First-principles data

Calculations on tetragonal Fe5Si3Zr (P4/mmm) with r2SCAN meta-GGA yield a maximum local moment m_max of 2.57 Bohr magnetons, a spontaneous magnetization of 0.00 T, a magnitude of the spin polarization at the Fermi level of 0.00 % and a lowest energy among non-FM spin configurations, referenced to FM of -6 meV per magnetic atom.